Calculated properties

## dried amorphous SiO2, with strained, exposed Si and 1.4 free OH per nm², C atom (in C6H10; bonded to 3 H and C; one of 2 alike) of reacted 3-hexyne (inserted into a surface Si-O bond), coverage 0.69 per nm²
PBEsol ΔSCF on r2SCAN+rVV10 geometries results
remark: its lab check passed, but had no case like this; one small patch, and a learned potential made the glass; the surface is metastable, as it has a lower form; other products may be lower
C 1s core-level binding energy (CLBE, from the surface's pre-adsorption vacuum level, aligned to one measured peak): 290.41 eV

## trivalent Si center back-bonded to two Si atoms and one O atom near the interface of Si(001)/SiO2/Al2O3, depth 0.5 Å in the Si, lower (001) face against SiO2, interface 4
HSE results
remark: one site in one model; this method failed its lab check
U_eff = E(q+1) + E(q−1) − 2E(q) at q = 0: 0.86 eV

## parallel-plate capacitor of wurtzite-type Al0.67Sc0.33N(0001) with both Pt(111) plates grounded, 8 cation planes thick, ordered alloy with zigzag chains of the rarer cation, fcc Pt strained to fit the film, abrupt single-domain model, with 1/3 N removed for each outermost cation at its top interface, polarized away from the top interface
TASK on r2SCAN+rVV10 geometries results
remark: not checked against measurements
internal electric field along the film normal (positive along the polarization): 3.8 MV/cm

## the gas-phase protolysis Ga(C2H5)3 + CH3OH → Ga(C2H5)2(CH3O) + C2H6
ωB97X-D3(BJ) results
Δ‡S at 298 K and 1 bar (singlet PES, referenced to separated reactants): -170.6 J/(mol K)
zero-point energy correction to the activation enthalpy from separated reactants (singlet pathway): -2.8 kJ/mol

## amorphous Al2O3 with 7.2 OH/nm², full inhibitor layer of butylamine (bound by BuNH2 + OH* → C4H10N* + H2O), 1.11 nm² periodic slab, molecular surface concentration 3.6 nm⁻²
rev-vdW-DF2//r2SCAN+rVV10 results
remark: r2SCAN+rVV10 missed its lab check on layers' densities and losses; one patch of a glass that a learned potential made; some protons have moved; the full layer is unfavourable at 200 °C and 100 Pa; the slab has a lower form
mean ΔE_rxn per molecule: 0.07 eV
adsorption reaction energy of the weakest-bound molecule in the layer (negative = exothermic): 0.27 eV

## otherwise clean 1 ML Ge/Si(001)-(2×1), reaction In(CH3)2* → InCH3* + CH3* (decomposition of an adsorbed fragment; the group's CH3 moves to a surface Ge atom that is three or more bonds from its site, and its In atom bonds to a surface Ge atom that is two bonds from its site) at the two atoms of one dimer (Ge-In(CH3)2 and Ge-CH3), 2.36 nm² surface cell
transition-state theory on HSE06-D3(BJ)//r2SCAN+rVV10 results
remark: r2SCAN+rVV10 missed its lab check on barriers; a state with two lone dangling bonds may have a lower, spin-polarized form
log₁₀ of the first-order rate constant for barrier crossing at 400 °C, in s⁻¹: 11.3
log₁₀ of the first-order rate constant for barrier crossing at 600 °C, in s⁻¹: 11.6
log₁₀ of the first-order rate constant for barrier crossing at 800 °C, in s⁻¹: 11.8
log₁₀ of the first-order rate constant for barrier crossing at 1000 °C, in s⁻¹: 11.9

## MgO (Fm-3m), B on Mg's site, charge 0, spin 1/2, about C3v symmetry, nucleus: O with 6 Mg at 2.04 to 2.13 Å, 4.18 Å from the atom with the most spin, mean of 6 alike
r2SCAN on HSE06 geometries results
oxygen-17 quadrupole coupling constant (QCC): -0.23 MHz
site spin magnetisation (Voronoi-cell integration): 0.003 electrons

## Cu2O(100) with 5.6×10¹⁴ cm⁻² bridging OH (copper native oxide model), reaction [C2H5O]* + Hf(NMe2)4 → NMe2* + [C2H5O]Hf(NMe2)3 (Hf(NMe2)4 = tetrakis(dimethylamido)hafnium) at a full inhibitor layer of ethanol (bound by EtOH + OH* → C2H5O* + H2O; 5.6 per nm²), less one molecule per cell,, 1.43 nm² supercell
rev-vdW-DF2//r2SCAN+rVV10 results
remark: not checked against measurements; in the adsorbed product the ligand only bridges to the surface; other bonds change too
ΔE_rxn (separated reactants → adsorbed products): 1.30 eV

## amorphous InGaZnO4 of low density (5.24 g/cm³), Ga atom (bonded to 4 O; 3.69 Å from the defect) at an O vacancy (charge 0; the missing O was bonded to 1 In and 2 Zn; nearest metals In at 1.7 Å, Zn at 1.7 Å, Zn at 2.9 Å, Ga at 3.1 Å and Ga at 3.3 Å)
r²SCAN results
remark: such values missed their lab check; a learned potential made the glass
⁷¹Ga quadrupolar coupling constant C_Q: 19.2 MHz
quadrupole asymmetry parameter η: 0.44

## unsupported (110) nanosheet comprising 8 cationic layers of orthorhombic Pca21-ZrO2, polar axis ∥ c, biaxial strain ε = -3%, uncapped
r2SCAN+rVV10 results
remark: not checked against measurements; it may have no barrier to the lower form; only metastable; the k-mesh can miss a band edge
electron affinity (E_vac − bulk E_C), higher-E_vac face: 2.49 eV
χ (bulk CBM, lower-E_vac side): 1.62 eV

## gaseous InMe3(NMe3), name: trimethyl(trimethylamine)indium
ωB97X-D3(BJ) results
zero-point energy correction: 6.262 eV

## Mo(110), with half a layer of O in threefold hollows (2×1), surface Mo atom (bonded to O and 10 Mo, and to C of the adsorbate; 1.0 Å below the adsorbate-free surface's top heavy atom) beside intact adsorbed MgCp2, coverage 0.89 per nm²
PBEsol ΔSCF on r2SCAN+rVV10 geometries results
remark: its lab check passed, but had no case like this; partly dissociated, with a bond stretched by over 18%
Mo 3d5/2 BE (vs. E_F, one-point calibration to experiment): 228.10 eV
ΔBE(Mo 3d5/2) vs. the substrate peak: 0.20 eV